{"compound": "amorphous In-Ga-Zn oxide (In:Ga:Zn = 1:3:2)", "system": "O atom (neighbours Ga at 1.90 Å (which has 4 O), Zn at 2.07 Å (3 O), In at 2.08 Å (6 O), In at 2.42 Å (5 O); 3.24 Å from the defect) at an O vacancy (charge +1; the missing O was bonded to 2 In, 1 Ga and 1 Zn; nearest metals In at 2.1 Å, Zn at 2.2 Å, In at 2.4 Å, Ga at 3.0 Å and Zn at 3.1 Å)", "method": "LAK on r2SCAN geometries", "remark": "not checked against measurements; a learned potential made the glass; this form is never the stable one in HSE06", "isotropic ¹⁷O hyperfine constant a_iso [MHz]": -86.0, "principal value of A(¹⁷O) with the smallest magnitude [MHz]": -77.0, "oxygen-17 principal hyperfine parameter A of intermediate magnitude [MHz]": -78.0, "largest-magnitude principal value of the ¹⁷O hyperfine tensor [MHz]": -104}
{"compound": "amorphous gallium zinc oxide with an atomic Ga:Zn ratio of 1:1", "system": "O atom (neighbours Zn at 1.97 Å (which has 4 O), Ga at 1.99 Å (3 O), Ga at 2.01 Å (4 O), Zn at 2.11 Å (4 O); 4.8 Å from the defect) at an O vacancy holding one H (charge 0; as H on metal; the missing O was bonded to 2 Ga and 1 Zn; nearest metals Ga at 1.8 Å, Zn at 2.0 Å, Ga at 2.9 Å, Zn at 3.0 Å and Zn at 3.1 Å)", "method": "r²SCAN", "remark": "not checked against measurements; a learned potential made the glass; this form is never the stable one in HSE06", "isotropic ¹⁷O hyperfine constant a_iso [MHz]": -73.1, "principal value of A(¹⁷O) with the smallest magnitude [MHz]": -61.8, "oxygen-17 principal hyperfine parameter A of intermediate magnitude [MHz]": -62.0, "largest-magnitude principal value of the ¹⁷O hyperfine tensor [MHz]": -95.5}
{"compound": "glassy InGaZnO4", "system": "O atom (neighbours Zn at 2.07 Å (which has 4 O), In at 2.10 Å (5 O), In at 2.18 Å (5 O), In at 2.32 Å (4 O); 2.56 Å from the defect) at an O vacancy (charge +1; the missing O was bonded to 2 In, 1 Ga and 1 Zn; nearest metals Zn at 2.2 Å, In at 2.3 Å, In at 2.3 Å, Ga at 2.5 Å and Zn at 3.3 Å)", "method": "HSE06 on r2SCAN geometries", "remark": "not checked against measurements; a learned potential made the glass; the structure isn't a minimum in HSE06; it may ionize in a larger cell; this form is never the stable one in HSE06", "isotropic ¹⁷O hyperfine constant a_iso [MHz]": -100, "principal value of A(¹⁷O) with the smallest magnitude [MHz]": -89.0, "oxygen-17 principal hyperfine parameter A of intermediate magnitude [MHz]": -89.0, "largest-magnitude principal value of the ¹⁷O hyperfine tensor [MHz]": -121}
{"compound": "amorphous multicomponent oxide with In, Ga and Zn cations in a mole ratio of 1:4:1", "system": "O atom (neighbours Ga at 1.83 Å (which has 4 O), Ga at 1.86 Å (4 O); H at 2.22 Å; 2.22 Å from the defect) at interstitial H (charge 0; as H on metal; nearest metals Zn at 1.7 Å, Ga at 2.1 Å, Ga at 2.6 Å, Ga at 2.7 Å and Ga at 3.1 Å)", "method": "HSE06 on r2SCAN geometries", "remark": "a learned potential made the glass; this form is never the stable one in HSE06", "isotropic ¹⁷O hyperfine constant a_iso [MHz]": -29.5, "principal value of A(¹⁷O) with the smallest magnitude [MHz]": -14.4, "oxygen-17 principal hyperfine parameter A of intermediate magnitude [MHz]": -14.7, "largest-magnitude principal value of the ¹⁷O hyperfine tensor [MHz]": -59.4}
{"compound": "amorphous multicomponent oxide with In, Ga and Zn cations in a mole ratio of 3:2:1", "system": "O atom (neighbours Ga at 1.85 Å (which has 4 O), Zn at 1.96 Å (4 O), In at 2.07 Å (4 O); 3.66 Å from the defect) at an O vacancy holding one H (charge 0; as H on metal; the missing O was bonded to 3 In; nearest metals In at 2.0 Å, In at 2.3 Å, In at 2.5 Å, In at 3.0 Å and In at 3.5 Å)", "method": "HSE06 on r2SCAN geometries", "remark": "not checked against measurements; a learned potential made the glass; it may ionize in a larger cell; this form is never the stable one in HSE06", "isotropic ¹⁷O hyperfine constant a_iso [MHz]": -67.1, "principal value of A(¹⁷O) with the smallest magnitude [MHz]": -54.5, "oxygen-17 principal hyperfine parameter A of intermediate magnitude [MHz]": -54.6, "largest-magnitude principal value of the ¹⁷O hyperfine tensor [MHz]": -92.1}
{"compound": "amorphous In-Ga-Zn oxide (In:Ga:Zn = 1:2:1)", "system": "O atom (neighbours Ga at 1.92 Å (which has 5 O), In at 2.15 Å (4 O), In at 2.21 Å (5 O), In at 2.38 Å (6 O); 3.55 Å from the defect) at an O vacancy holding one H (charge 0; as H on metal; the missing O was bonded to 1 In and 2 Zn; nearest metals Zn at 1.8 Å, Zn at 1.8 Å, In at 2.6 Å, Ga at 3.3 Å and Ga at 3.7 Å)", "method": "r²SCAN", "remark": "not checked against measurements; a learned potential made the glass; this form is never the stable one in HSE06", "isotropic ¹⁷O hyperfine constant a_iso [MHz]": -65.0, "principal value of A(¹⁷O) with the smallest magnitude [MHz]": -48.0, "oxygen-17 principal hyperfine parameter A of intermediate magnitude [MHz]": -48.0, "largest-magnitude principal value of the ¹⁷O hyperfine tensor [MHz]": -98.0}
{"compound": "amorphous multicomponent oxide with In, Ga and Zn cations in a mole ratio of 1:1:2", "system": "O atom (neighbours Zn at 1.90 Å (which has 2 O), Ga at 1.97 Å (5 O), Zn at 2.07 Å (3 O), Zn at 2.16 Å (5 O); 2.45 Å from the defect) at an O vacancy holding one H (charge 0; as H on metal; the missing O was bonded to 1 Ga and 3 Zn; nearest metals Zn at 1.8 Å, Ga at 1.8 Å, Zn at 2.9 Å, Zn at 3.4 Å and Zn at 3.4 Å)", "method": "HSE06 on r2SCAN geometries", "remark": "not checked against measurements; a learned potential made the glass; this form is never the stable one in HSE06", "isotropic ¹⁷O hyperfine constant a_iso [MHz]": -34.9, "principal value of A(¹⁷O) with the smallest magnitude [MHz]": -26.1, "oxygen-17 principal hyperfine parameter A of intermediate magnitude [MHz]": -26.4, "largest-magnitude principal value of the ¹⁷O hyperfine tensor [MHz]": -52.1}
{"compound": "amorphous indium zinc oxide with an atomic In:Zn ratio of 1:1", "system": "O atom (neighbours Zn at 2.14 Å (which has 4 O), In at 2.22 Å (5 O), In at 2.26 Å (6 O), In at 2.28 Å (6 O); 3.08 Å from the defect) at an O vacancy (charge +1; the missing O was bonded to 4 In; nearest metals In at 1.9 Å, In at 2.2 Å, In at 2.7 Å, In at 2.7 Å and Zn at 3.1 Å)", "method": "LAK on r2SCAN geometries", "remark": "not checked against measurements; a learned potential made the glass; it may ionize in a larger cell; this form is never the stable one in HSE06", "isotropic ¹⁷O hyperfine constant a_iso [MHz]": -46.3, "principal value of A(¹⁷O) with the smallest magnitude [MHz]": -37.5, "oxygen-17 principal hyperfine parameter A of intermediate magnitude [MHz]": -37.5, "largest-magnitude principal value of the ¹⁷O hyperfine tensor [MHz]": -63.9}
{"compound": "amorphous gallium zinc oxide with an atomic Ga:Zn ratio of 2:1", "system": "O atom (neighbours Ga at 1.85 Å (which has 4 O), Ga at 1.85 Å (4 O), Ga at 1.95 Å (4 O); 2.75 Å from the defect) at an O vacancy (charge +1; the missing O was bonded to 3 Ga; nearest metals Ga at 1.8 Å, Ga at 1.9 Å, Ga at 2.7 Å, Ga at 3.4 Å and Zn at 3.4 Å)", "method": "HSE06 on r2SCAN geometries", "remark": "not checked against measurements; a learned potential made the glass; this form is never the stable one in HSE06", "isotropic ¹⁷O hyperfine constant a_iso [MHz]": -76.7, "principal value of A(¹⁷O) with the smallest magnitude [MHz]": -68.6, "oxygen-17 principal hyperfine parameter A of intermediate magnitude [MHz]": -68.9, "largest-magnitude principal value of the ¹⁷O hyperfine tensor [MHz]": -92.5}
{"compound": "amorphous indium zinc oxide with an atomic In:Zn ratio of 1:2", "system": "O atom (neighbours Zn at 2.02 Å (which has 4 O), Zn at 2.03 Å (4 O), In at 2.08 Å (4 O), In at 2.29 Å (6 O); 5.34 Å from the defect) at an O vacancy (charge +1; the missing O was bonded to 2 In and 2 Zn; nearest metals Zn at 2.1 Å, Zn at 2.2 Å, In at 2.3 Å, In at 2.6 Å and Zn at 3.3 Å)", "method": "LAK on r2SCAN geometries", "remark": "not checked against measurements; a learned potential made the glass; it may ionize in a larger cell; this form is never the stable one in HSE06", "isotropic ¹⁷O hyperfine constant a_iso [MHz]": -39.9, "principal value of A(¹⁷O) with the smallest magnitude [MHz]": -30.2, "oxygen-17 principal hyperfine parameter A of intermediate magnitude [MHz]": -30.5, "largest-magnitude principal value of the ¹⁷O hyperfine tensor [MHz]": -59.1}
{"compound": "amorphous multicomponent oxide with In, Ga and Zn cations in a mole ratio of 10:1:1", "system": "O atom (neighbours In at 2.11 Å (which has 3 O), In at 2.19 Å (6 O), In at 2.21 Å (6 O), In at 2.33 Å (6 O); 3.4 Å from the defect) at an O vacancy (charge +1; the missing O was bonded to 3 In and 1 Zn; nearest metals In at 2.2 Å, In at 2.2 Å, Zn at 2.7 Å, In at 2.8 Å and Zn at 3.7 Å)", "method": "LAK on r2SCAN geometries", "remark": "not checked against measurements; a learned potential made the glass; this form is never the stable one in HSE06", "isotropic ¹⁷O hyperfine constant a_iso [MHz]": -37.6, "principal value of A(¹⁷O) with the smallest magnitude [MHz]": -27.6, "oxygen-17 principal hyperfine parameter A of intermediate magnitude [MHz]": -27.9, "largest-magnitude principal value of the ¹⁷O hyperfine tensor [MHz]": -57.4}
{"compound": "amorphous In-Ga-Zn oxide (In:Ga:Zn = 2:1:3)", "system": "O atom (neighbours Zn at 1.99 Å (which has 4 O), In at 2.17 Å (5 O), In at 2.17 Å (6 O), In at 2.22 Å (4 O); 2.69 Å from the defect) at an O vacancy holding one H (charge 0; as H on metal; the missing O was bonded to 3 In and 1 Zn; nearest metals In at 2.0 Å, In at 2.1 Å, Zn at 2.4 Å, Zn at 3.2 Å and Zn at 3.2 Å)", "method": "HSE06 on r2SCAN geometries", "remark": "not checked against measurements; a learned potential made the glass; it may ionize in a larger cell; this form is never the stable one in HSE06", "isotropic ¹⁷O hyperfine constant a_iso [MHz]": -107, "principal value of A(¹⁷O) with the smallest magnitude [MHz]": -94.0, "oxygen-17 principal hyperfine parameter A of intermediate magnitude [MHz]": -95.0, "largest-magnitude principal value of the ¹⁷O hyperfine tensor [MHz]": -131}
{"compound": "amorphous In-Ga-Zn oxide (In:Ga:Zn = 3:1:2)", "system": "O atom (neighbours In at 2.08 Å (which has 5 O), In at 2.08 Å (4 O), In at 2.18 Å (5 O); 3.31 Å from the defect) at an O vacancy (charge +1; the missing O was bonded to 2 In and 1 Ga; nearest metals In at 1.9 Å, In at 2.1 Å, Ga at 2.3 Å, In at 3.3 Å and In at 3.7 Å)", "method": "r²SCAN", "remark": "not checked against measurements; a learned potential made the glass; it may ionize in a larger cell; this form is never the stable one in HSE06", "isotropic ¹⁷O hyperfine constant a_iso [MHz]": -37.3, "principal value of A(¹⁷O) with the smallest magnitude [MHz]": -26.5, "oxygen-17 principal hyperfine parameter A of intermediate magnitude [MHz]": -26.9, "largest-magnitude principal value of the ¹⁷O hyperfine tensor [MHz]": -58.7}
{"compound": "amorphous In-Ga-Zn oxide (In:Ga:Zn = 4:2:3)", "system": "O atom (neighbours Zn at 1.91 Å (which has 4 O), Zn at 1.92 Å (4 O), Zn at 2.01 Å (4 O), Zn at 2.02 Å (5 O); 2.46 Å from the defect) at interstitial H (charge 0; as H on metal; nearest metals Zn at 1.8 Å, In at 2.0 Å, Zn at 3.1 Å, In at 3.1 Å and Zn at 3.1 Å)", "method": "HSE06 on r2SCAN geometries", "remark": "a learned potential made the glass; the structure isn't a minimum in HSE06; this form is never the stable one in HSE06", "isotropic ¹⁷O hyperfine constant a_iso [MHz]": -22.6, "principal value of A(¹⁷O) with the smallest magnitude [MHz]": -9.6, "oxygen-17 principal hyperfine parameter A of intermediate magnitude [MHz]": -9.8, "largest-magnitude principal value of the ¹⁷O hyperfine tensor [MHz]": -48.3}
{"compound": "amorphous gallium zinc oxide with an atomic Ga:Zn ratio of 5:1", "system": "O atom (neighbours Ga at 1.86 Å (which has 4 O), Ga at 1.90 Å (4 O), Ga at 1.97 Å (3 O); 2.76 Å from the defect) at an O vacancy (charge +1; the missing O was bonded to 2 Ga and 1 Zn; nearest metals Ga at 1.8 Å, Zn at 2.0 Å, Ga at 2.7 Å, Ga at 3.2 Å and Ga at 3.7 Å)", "method": "HSE06 on r2SCAN geometries", "remark": "not checked against measurements; a learned potential made the glass; this form is never the stable one in HSE06", "isotropic ¹⁷O hyperfine constant a_iso [MHz]": -83.0, "principal value of A(¹⁷O) with the smallest magnitude [MHz]": -69.0, "oxygen-17 principal hyperfine parameter A of intermediate magnitude [MHz]": -69.0, "largest-magnitude principal value of the ¹⁷O hyperfine tensor [MHz]": -111}
{"compound": "amorphous indium gallium oxide with an atomic In:Ga ratio of 1:5", "system": "O atom (neighbours Ga at 1.87 Å (which has 4 O), Ga at 2.00 Å (4 O), In at 2.32 Å (6 O), In at 2.39 Å (5 O); 2.94 Å from the defect) at an O vacancy (charge +1; the missing O was bonded to 1 In and 2 Ga; nearest metals In at 2.0 Å, Ga at 2.0 Å, Ga at 3.1 Å, Ga at 3.1 Å and Ga at 3.5 Å)", "method": "HSE06 on r2SCAN geometries", "remark": "not checked against measurements; a learned potential made the glass; this form is never the stable one in HSE06", "isotropic ¹⁷O hyperfine constant a_iso [MHz]": -100, "principal value of A(¹⁷O) with the smallest magnitude [MHz]": -88.0, "oxygen-17 principal hyperfine parameter A of intermediate magnitude [MHz]": -89.0, "largest-magnitude principal value of the ¹⁷O hyperfine tensor [MHz]": -123}
{"compound": "amorphous multicomponent oxide with In, Ga and Zn cations in a mole ratio of 3:1:1", "system": "O atom (neighbours Zn at 2.02 Å (which has 4 O), In at 2.10 Å (5 O), In at 2.32 Å (6 O), In at 2.57 Å (7 O); 2.91 Å from the defect) at an O vacancy (charge +1; the missing O was bonded to 2 In and 1 Ga; nearest metals Ga at 1.9 Å, In at 2.2 Å, In at 2.6 Å, In at 3.5 Å and In at 3.7 Å)", "method": "HSE06 on r2SCAN geometries", "remark": "not checked against measurements; a learned potential made the glass; it may ionize in a larger cell; this form is never the stable one in HSE06", "isotropic ¹⁷O hyperfine constant a_iso [MHz]": -60.3, "principal value of A(¹⁷O) with the smallest magnitude [MHz]": -52.6, "oxygen-17 principal hyperfine parameter A of intermediate magnitude [MHz]": -54.1, "largest-magnitude principal value of the ¹⁷O hyperfine tensor [MHz]": -74.0}
{"compound": "amorphous multicomponent oxide with In, Ga and Zn cations in a mole ratio of 1:1:4", "system": "O atom (neighbours Zn at 1.89 Å (which has 3 O), Zn at 1.99 Å (4 O), In at 2.22 Å (4 O), In at 2.35 Å (6 O); 2.11 Å from the defect) at an O vacancy holding one H (charge 0; as H on metal; the missing O was bonded to 2 In and 2 Zn; nearest metals In at 1.9 Å, In at 2.2 Å, Zn at 2.3 Å, Zn at 2.5 Å and In at 3.5 Å)", "method": "LAK on r2SCAN geometries", "remark": "not checked against measurements; a learned potential made the glass; it may ionize in a larger cell; this form is never the stable one in HSE06", "isotropic ¹⁷O hyperfine constant a_iso [MHz]": -44.4, "principal value of A(¹⁷O) with the smallest magnitude [MHz]": -32.3, "oxygen-17 principal hyperfine parameter A of intermediate magnitude [MHz]": -32.7, "largest-magnitude principal value of the ¹⁷O hyperfine tensor [MHz]": -68.1}
{"compound": "amorphous indium zinc oxide with an atomic In:Zn ratio of 1:3", "system": "O atom (neighbours Zn at 1.91 Å (which has 4 O), Zn at 1.92 Å (3 O), Zn at 1.98 Å (4 O), Zn at 2.03 Å (4 O); 2.33 Å from the defect) with the most spin in its sphere at an O vacancy holding two H (charge +1; as two H on metals; the missing O was bonded to 1 In and 3 Zn; nearest metals In at 1.9 Å, Zn at 2.1 Å, Zn at 2.2 Å, Zn at 2.4 Å and In at 3.3 Å)", "method": "LAK on r2SCAN geometries", "remark": "a learned potential made the glass; the structure isn't a minimum in HSE06; this form is never the stable one in HSE06", "isotropic ¹⁷O hyperfine constant a_iso [MHz]": -46.0, "principal value of A(¹⁷O) with the smallest magnitude [MHz]": -6.0, "oxygen-17 principal hyperfine parameter A of intermediate magnitude [MHz]": -6.0, "largest-magnitude principal value of the ¹⁷O hyperfine tensor [MHz]": -125}
{"compound": "amorphous multicomponent oxide with In, Ga and Zn cations in a mole ratio of 2:1:1", "system": "O atom (neighbours Ga at 1.90 Å (which has 4 O), In at 2.11 Å (4 O), In at 2.17 Å (5 O); 2.47 Å from the defect) at an O vacancy (charge +1; the missing O was bonded to 3 In and 1 Zn; nearest metals In at 2.1 Å, Zn at 2.2 Å, In at 2.2 Å, In at 2.6 Å and Ga at 3.3 Å)", "method": "LAK on r2SCAN geometries", "remark": "not checked against measurements; a learned potential made the glass; it may ionize in a larger cell; this form is never the stable one in HSE06", "isotropic ¹⁷O hyperfine constant a_iso [MHz]": -90.0, "principal value of A(¹⁷O) with the smallest magnitude [MHz]": -84.0, "oxygen-17 principal hyperfine parameter A of intermediate magnitude [MHz]": -85.0, "largest-magnitude principal value of the ¹⁷O hyperfine tensor [MHz]": -101}
{"compound": "amorphous multicomponent oxide with In, Ga and Zn cations in a mole ratio of 4:1:1", "system": "O atom (neighbours Ga at 1.86 Å (which has 4 O), Zn at 2.14 Å (5 O), In at 2.24 Å (5 O), In at 2.27 Å (5 O); 3.03 Å from the defect) at an O vacancy (charge +1; the missing O was bonded to 3 In; nearest metals In at 1.8 Å, In at 2.3 Å, In at 2.7 Å, In at 3.8 Å and In at 3.9 Å)", "method": "r²SCAN", "remark": "not checked against measurements; a learned potential made the glass; it may ionize in a larger cell; this form is never the stable one in HSE06", "isotropic ¹⁷O hyperfine constant a_iso [MHz]": -81.0, "principal value of A(¹⁷O) with the smallest magnitude [MHz]": -70.0, "oxygen-17 principal hyperfine parameter A of intermediate magnitude [MHz]": -71.0, "largest-magnitude principal value of the ¹⁷O hyperfine tensor [MHz]": -101}
{"compound": "amorphous indium gallium oxide with an atomic In:Ga ratio of 1:2", "system": "O atom (neighbours Ga at 1.84 Å (which has 5 O), Ga at 1.90 Å (4 O), In at 2.23 Å (3 O); 3.61 Å from the defect) at an O vacancy holding one H (charge 0; as H on metal; the missing O was bonded to 1 In and 3 Ga; nearest metals Ga at 2.1 Å, In at 2.1 Å, Ga at 2.3 Å, Ga at 2.4 Å and Ga at 3.3 Å)", "method": "HSE06 on r2SCAN geometries", "remark": "not checked against measurements; a learned potential made the glass; this form is never the stable one in HSE06", "isotropic ¹⁷O hyperfine constant a_iso [MHz]": -71.4, "principal value of A(¹⁷O) with the smallest magnitude [MHz]": -62.9, "oxygen-17 principal hyperfine parameter A of intermediate magnitude [MHz]": -63.2, "largest-magnitude principal value of the ¹⁷O hyperfine tensor [MHz]": -88.1}
{"compound": "amorphous In-Ga oxide (In:Ga = 2:1)", "system": "O atom (neighbours Ga at 1.97 Å (which has 5 O), In at 2.09 Å (6 O), In at 2.10 Å (5 O); 3.15 Å from the defect) at an O vacancy (charge +1; the missing O was bonded to 3 In; nearest metals In at 1.9 Å, In at 2.1 Å, In at 2.3 Å, In at 3.4 Å and In at 3.4 Å)", "method": "LAK on r2SCAN geometries", "remark": "not checked against measurements; a learned potential made the glass; this form is never the stable one in HSE06", "isotropic ¹⁷O hyperfine constant a_iso [MHz]": -57.2, "principal value of A(¹⁷O) with the smallest magnitude [MHz]": -44.5, "oxygen-17 principal hyperfine parameter A of intermediate magnitude [MHz]": -44.9, "largest-magnitude principal value of the ¹⁷O hyperfine tensor [MHz]": -82.2}
{"compound": "amorphous gallium zinc oxide with an atomic Ga:Zn ratio of 1:2", "system": "O atom (neighbours Ga at 1.85 Å (which has 4 O), Zn at 1.95 Å (4 O), Zn at 1.97 Å (4 O); 4.94 Å from the defect) at an O vacancy holding one H (charge 0; as H on metal; the missing O was bonded to 4 Zn; nearest metals Zn at 1.7 Å, Zn at 2.0 Å, Zn at 2.3 Å, Zn at 2.7 Å and Zn at 3.2 Å)", "method": "HSE06 on r2SCAN geometries", "remark": "not checked against measurements; a learned potential made the glass; it may ionize in a larger cell; this form is never the stable one in HSE06", "isotropic ¹⁷O hyperfine constant a_iso [MHz]": -72.6, "principal value of A(¹⁷O) with the smallest magnitude [MHz]": -63.5, "oxygen-17 principal hyperfine parameter A of intermediate magnitude [MHz]": -63.9, "largest-magnitude principal value of the ¹⁷O hyperfine tensor [MHz]": -90.4}
{"compound": "amorphous multicomponent oxide with In, Ga and Zn cations in a mole ratio of 5:1:6", "system": "O atom (neighbours Zn at 2.02 Å (which has 4 O), Zn at 2.03 Å (4 O), In at 2.21 Å (6 O), In at 2.31 Å (5 O); 3.19 Å from the defect) at an O vacancy (charge +1; the missing O was bonded to 2 In and 2 Zn; nearest metals In at 2.0 Å, Zn at 2.0 Å, In at 2.5 Å, Zn at 2.7 Å and Zn at 3.1 Å)", "method": "r²SCAN", "remark": "not checked against measurements; a learned potential made the glass; it may ionize in a larger cell; this form is never the stable one in HSE06", "isotropic ¹⁷O hyperfine constant a_iso [MHz]": -56.3, "principal value of A(¹⁷O) with the smallest magnitude [MHz]": -50.6, "oxygen-17 principal hyperfine parameter A of intermediate magnitude [MHz]": -50.6, "largest-magnitude principal value of the ¹⁷O hyperfine tensor [MHz]": -67.7}
{"compound": "amorphous indium zinc oxide with an atomic In:Zn ratio of 2:1", "system": "O atom (neighbours Zn at 1.86 Å (which has 4 O), Zn at 1.95 Å (4 O), In at 2.19 Å (6 O); 2.4 Å from the defect) at interstitial H (charge 0; as H on metal; nearest metals Zn at 1.7 Å, In at 2.1 Å, Zn at 3.0 Å, Zn at 3.3 Å and In at 3.4 Å)", "method": "r²SCAN", "remark": "a learned potential made the glass; the structure isn't a minimum in HSE06; this form is never the stable one in HSE06", "isotropic ¹⁷O hyperfine constant a_iso [MHz]": -42.0, "principal value of A(¹⁷O) with the smallest magnitude [MHz]": -13.0, "oxygen-17 principal hyperfine parameter A of intermediate magnitude [MHz]": -13.0, "largest-magnitude principal value of the ¹⁷O hyperfine tensor [MHz]": -99.0}
{"compound": "glassy In2O3", "system": "O atom (neighbours In at 2.06 Å (which has 5 O), In at 2.09 Å (5 O), In at 2.13 Å (6 O); 2.43 Å from the defect) at an O vacancy (charge +1; the missing O was bonded to 4 In; nearest metals In at 1.9 Å, In at 2.2 Å, In at 2.3 Å, In at 2.6 Å and In at 3.6 Å)", "method": "r²SCAN", "remark": "not checked against measurements; a learned potential made the glass; it may ionize in a larger cell; this form is never the stable one in HSE06", "isotropic ¹⁷O hyperfine constant a_iso [MHz]": -38.0, "principal value of A(¹⁷O) with the smallest magnitude [MHz]": -32.4, "oxygen-17 principal hyperfine parameter A of intermediate magnitude [MHz]": -32.4, "largest-magnitude principal value of the ¹⁷O hyperfine tensor [MHz]": -49.1}
{"compound": "amorphous indium gallium oxide with an atomic In:Ga ratio of 1:1", "system": "O atom (neighbours Ga at 1.83 Å (which has 3 O), In at 2.24 Å (6 O), In at 2.36 Å (7 O), In at 2.59 Å (6 O); 2.9 Å from the defect) at an O vacancy (charge +1; the missing O was bonded to 1 In and 2 Ga; nearest metals Ga at 1.7 Å, Ga at 1.7 Å, In at 2.6 Å, In at 3.6 Å and In at 3.9 Å)", "method": "LAK on r2SCAN geometries", "remark": "not checked against measurements; a learned potential made the glass; this form is never the stable one in HSE06", "isotropic ¹⁷O hyperfine constant a_iso [MHz]": -50.3, "principal value of A(¹⁷O) with the smallest magnitude [MHz]": -30.5, "oxygen-17 principal hyperfine parameter A of intermediate magnitude [MHz]": -30.7, "largest-magnitude principal value of the ¹⁷O hyperfine tensor [MHz]": -89.9}
{"compound": "amorphous gallium zinc oxide with an atomic Ga:Zn ratio of 1:5", "system": "O atom (neighbours Ga at 1.82 Å (which has 3 O), Zn at 1.94 Å (4 O), Zn at 2.02 Å (4 O); 5.92 Å from the defect) at an O vacancy holding one H (charge 0; as H on metal; the missing O was bonded to 1 Ga and 3 Zn; nearest metals Ga at 1.7 Å, Zn at 2.2 Å, Zn at 2.3 Å, Zn at 2.7 Å and Zn at 3.3 Å)", "method": "r²SCAN", "remark": "not checked against measurements; a learned potential made the glass; it may ionize in a larger cell; this form is never the stable one in HSE06", "isotropic ¹⁷O hyperfine constant a_iso [MHz]": -46.6, "principal value of A(¹⁷O) with the smallest magnitude [MHz]": -29.3, "oxygen-17 principal hyperfine parameter A of intermediate magnitude [MHz]": -29.7, "largest-magnitude principal value of the ¹⁷O hyperfine tensor [MHz]": -81.0}